formula & system & functional & remark & relaxation volume in charge state +3 with the Fermi level at the valence band maximum [Å³] & charge-state +3 relaxation volume, Fermi level pinned to the conduction band edge [Å³] & strain derivative of the defect formation energy, dE_f/dε, for biaxial tension in the (001) plane, q = +3, E_F at the VBM [meV/%] & dE_f/dε for uniaxial stress ∥ [100] (ε > 0 in tension, q = +3, E_F = E_VBM, min. over orientations) [meV/%] & maximum strain derivative of the defect formation energy over orientations, uniaxial tension along [100], charge state +3, Fermi level at the VBM [meV/%] \\
\hline
α-quartz SiO2 & B_i defect, in its lowest form at each charge & DD-r2SCAN & a doubtful state; not checked against measurements & -9.4 & 52.6 & 46 & 16 & 22 \\